{"formula": "Au2GaS3", "sg": "Cc", "xc": "HSE06", "computed band gap [eV]": 0.0}
{"formula": "InGaCrAlO6", "sg": "R3", "case": "spins parallel", "xc": "r2SCAN", "total magnetic moment per atom [μ_B/atom]": 0.3}
{"formula": "C6H12Se2", "sg": "P-1", "xc": "BLYP+D3", "electron effective mass [m_0]": 2.83}
{"formula": "carbon diselenide (CSe2)", "sg": "Pa-3", "case": "at 3 GPa", "xc": "rVV10", "computed band gap [eV]": 1.7}
{"formula": "C2H12Ga2N2", "sg": "P21/c", "case": "at 4 GPa", "xc": "LDA", "remark": "doubtful", "hole effective mass m_h* harmonically averaged over directions [m_0]": 1.613}
{"formula": "AsPSb2Sc4", "sg": "P-3m1", "xc": "HSE06", "near-Fermi-level density of states (DOS, window half-width ≈ 0.2 eV) [states/eV per atom]": 0.152}
{"formula": "BGeLiO4", "sg": "I-4", "case": "+1% biaxial strain in (110), no Poisson relaxation", "xc": "PBEsol", "average nearest-neighbour interatomic distance [Å]": 1.596, "minimum distance from Li to its nearest neighbors [Å]": 2.006, "longest Li–neighbour distance in the first coordination sphere [Å]": 2.016}
{"formula": "B-tantalum pentoxide", "sg": "C2/c", "xc": "LDA", "remark": "doubtful: it includes the strain energy of another functional's geometry", "formation energy per atom [eV/atom]": -3.4, "lab value": "Ta2O5 (β): formation enthalpy = -489 kcal/mol, or -3.029 eV/atom (powder, 298.15 K, combustion bomb calorimetry)"}
{"formula": "InAuAs2", "sg": "C2/m", "case": "-1.6% biaxial strain in the (001) plane", "xc": "r2SCAN", "lattice parameter along the a axis [Å]": 11.39, "b lattice parameter [Å]": 3.627, "cell parameter along the c axis [Å]": 4.474, "theoretical density [g/cm^3]": 8.661, "average nearest-neighbour interatomic distance [Å]": 2.580, "minimum distance from As to its nearest neighbors [Å]": 2.460}
{"formula": "C3Hf2OZr2", "sg": "R-3m", "xc": "PBEsol", "elastic stiffness constant C33 [GPa]": 402.1, "elastic stiffness constant C44 [GPa]": 161.2, "ν_VRH": 0.220, "polycrystalline longitudinal elastic wave velocity v_l [km s⁻¹]": 6.658, "polycrystalline transverse sound velocity [km s⁻¹]": 3.991, "θ_D from elastic constants [K]": 569.3}
{"formula": "AlCdCu4", "sg": "C2/m", "xc": "r2SCAN", "near-Fermi-level density of states (DOS, window half-width ≈ 0.2 eV) [states/eV per atom]": 0.251}
{"formula": "As2Ga2In3Sb3", "sg": "R3m", "xc": "SevenNet-l3i5 (machine-learned potential)", "volume per atom [Å³/atom]": 31}
{"formula": "AlMn2Pb", "sg": "P4/mmm", "case": "at the lattice parameters of Mn2GaAl", "xc": "PBEsol+SOC", "total magnetic moment per atom [μ_B/atom]": 0.6}
{"formula": "GaSb2Se", "sg": "C2/m", "xc": "PBEsol", "remark": "doubtful: the gap is so narrow that the bands may be crossed or inverted", "computed band gap [eV]": 0.1}
{"formula": "AsBaCaH", "sg": "P63mc", "xc": "MACE-MPA-0 (machine-learned potential)", "K_0 [GPa]": 32}
{"formula": "SrCuNiP2", "sg": "C2", "xc": "PBEsol", "near-Fermi-level density of states (DOS, window half-width ≈ 0.4 eV) [states/eV per atom]": 0.330, "energy relative to the ordered I-4m2 structure [meV per atom]": -6.627}
{"formula": "Ca2PtRh3", "sg": "R-3m", "case": "at 2.5 GPa", "xc": "HSE06", "computed band gap [eV]": 0.0}
{"formula": "URhAl", "sg": "P-62m", "case": "+2.25% uniaxial strain along [0001]", "xc": "optB88-vdW", "near-Fermi-level density of states (DOS, window half-width ≈ 0.2 eV) [states/eV per atom]": 1.575, "spin polarization near the Fermi level [%]": 48.94, "largest local magnetic moment (spin contribution) [μB]": 1.825, "lab value": "unstrained URhAl (ZrNiAl type, P-62m): ordered moment = 0.94 μB (for U, polarized neutron diffraction)"}
{"formula": "N2TeZr2", "sg": "Immm", "case": "+3% isotropic strain within the (001) plane", "xc": "LDA", "median optical excitation energy [eV]": 3.554, "ΔE vs. the undeformed cell [meV per atom]": 24.65, "average in-plane stress (tensile positive) [GPa]": 7.023}
{"formula": "In2GaAl2As5", "sg": "I-4m2", "xc": "PBEsol", "polycrystalline transverse sound velocity [km s⁻¹]": 2.635, "θ_D from elastic constants [K]": 299.3}
{"formula": "cristobalite-type germanium dioxide", "sg": "P41212", "case": "+0.8% isotropic strain within the (100) plane", "xc": "HSE06", "electron effective mass [m_0]": 0.46}
{"formula": "P6Sr", "sg": "Fddd", "xc": "PBEsol", "volume per atom [Å³/atom]": 20}
{"formula": "KAuC2N2", "sg": "R-3m", "xc": "HSE06", "formation energy per atom [eV/atom]": -0.1}
{"formula": "Al2Cd2SeTe4", "sg": "P-3m1", "xc": "PET-OMat-S+D3(BJ) (machine-learned potential)", "G_VRH [GPa]": 12.28, "Hill Young's modulus E_H [GPa]": 32.92, "elastic stiffness constant C11 [GPa]": 60.05, "elastic stiffness constant C12 [GPa]": 31.38, "elastic stiffness constant C13 [GPa]": 19.43, "elastic stiffness constant C33 [GPa]": 52.33}